Simulation summary

We ran r²SCAN on an O vacancy near the monoclinic-HfO2(001)/amorphous-SiO2 interface (5.9 Å into the monoclinic HfO2 from interface 1, at a site bonded to 3 Hf) (remark: one site in one model; one charge is only metastable; the same calculation in HSE06 missed its lab check) and found that its E_t − E_V (-1/-2, m-HfO2) is 4.73 eV.